Formula & System & Theory & Remark & Minimum segregation energy over all sites, relative to a substitutional site in bulk Cu (negative if bound) [eV] \\
\hline
Re at the Cu Σ3 (112)[1$\bar{1}$0] symmetric tilt GB (fcc) & 0.63 nm² per solute atom & RPBE & the same calculation in r2SCAN missed its lab check & -0.08 \\